First-principles data

crystal  space group  case  functional  remark  result
SrSi(AsO4)2  C2/m  valence-band holes  r2SCAN + SOC  -  Seebeck coefficient at 900 K (doping 1e+18 per cm³) 786 μV/K; Seebeck coefficient at 900 K (doping 1e+19 per cm³) 587 μV/K; Seebeck coefficient at 900 K (doping 1e+20 per cm³) 389 μV/K; Seebeck coefficient at 900 K (doping 1e+21 per cm³) 192 μV/K
Ca2GaTaO6  P21/c  electrons  HSE06 + SOC  -  Seebeck coefficient at 900 K (doping 1e+18 per cm³) -793 μV/K; Seebeck coefficient at 900 K (doping 1e+19 per cm³) -595 μV/K; Seebeck coefficient at 900 K (doping 1e+20 per cm³) -397 μV/K; Seebeck coefficient at 900 K (doping 1e+21 per cm³) -207 μV/K
HgGeTe  P3m1  n-type carriers  r2SCAN + SOC  The undoped crystal's own electrons and holes change the coefficient by 10 μV/K or more up to 10²¹ per cm³ at 300 K, up to 10²¹ at 600 K and up to 10²¹ at 900 K, and the second set's often at heavier doping and lower temperature too. Those values hang on the overlap, and on giving electrons and holes the same relaxation time. r2SCAN can close a real gap. HSE06 gives these bands no gap  Seebeck coefficient at 900 K (doping 1e+18 per cm³) -15 μV/K; Seebeck coefficient at 900 K (doping 1e+19 per cm³) -15 μV/K; Seebeck coefficient at 900 K (doping 1e+20 per cm³) -15 μV/K; Seebeck coefficient at 900 K (doping 1e+21 per cm³) -15 μV/K
CaPdF6  R-3  n-type carriers  HSE06 + SOC  The electrons are so heavy that they may hop rather than move in bands, which the calculation assumes  Seebeck coefficient at 900 K (doping 1e+18 per cm³) -885 μV/K; Seebeck coefficient at 900 K (doping 1e+19 per cm³) -687 μV/K; Seebeck coefficient at 900 K (doping 1e+20 per cm³) -488 μV/K; Seebeck coefficient at 900 K (doping 1e+21 per cm³) -288 μV/K
C5H7O2Tl  Iba2  electrons  HSE06 + SOC  -  Seebeck coefficient at 900 K (doping 1e+18 per cm³) -722 μV/K; Seebeck coefficient at 900 K (doping 1e+19 per cm³) -524 μV/K; Seebeck coefficient at 900 K (doping 1e+20 per cm³) -327 μV/K; Seebeck coefficient at 900 K (doping 1e+21 per cm³) -140 μV/K
thortveitite-type Mg2As2O7  -  n-type carriers  HSE06 + SOC  -  Seebeck coefficient at 900 K (doping 1e+18 per cm³) -525 μV/K; Seebeck coefficient at 900 K (doping 1e+19 per cm³) -328 μV/K; Seebeck coefficient at 900 K (doping 1e+20 per cm³) -149 μV/K
Bi2TeS2  R3m  electrons  HSE06 + SOC  -  Seebeck coefficient at 900 K (doping 1e+18 per cm³) -112 μV/K; Seebeck coefficient at 900 K (doping 1e+19 per cm³) -193 μV/K; Seebeck coefficient at 900 K (doping 1e+20 per cm³) -129 μV/K
Sb2Se3  C2/m  n-type carriers  r2SCAN + SOC  The undoped crystal's own electrons and holes change the coefficient by 10 μV/K or more up to 10¹⁸ per cm³ at 600 K and up to 10¹⁹ at 900 K, and the second set's often at heavier doping and lower temperature too. Those values hang on the gap, and on giving electrons and holes the same relaxation time. r2SCAN usually makes a gap too narrow. HSE06 gives these bands a gap of 0.75 eV  Seebeck coefficient at 900 K (doping 1e+18 per cm³) -238 μV/K; Seebeck coefficient at 900 K (doping 1e+19 per cm³) -359 μV/K; Seebeck coefficient at 900 K (doping 1e+20 per cm³) -231 μV/K; Seebeck coefficient at 900 K (doping 1e+21 per cm³) -70 μV/K